Simulation summary

compound	space group	theory	energy separation ΔE to the next valence band [eV]
CsKPo	P4/nmm	r2SCAN+rVV10	0.00
rhombohedral Li1 S2 Sb1	R-3	DFT (r2SCAN)	0.31
C6H18Cl2N6Pt	P21/c	r2SCAN+rVV10	0.00
tetragonal Cu2 La2 O2 S1 Te1	P4mm	DFT (r2SCAN)	0.00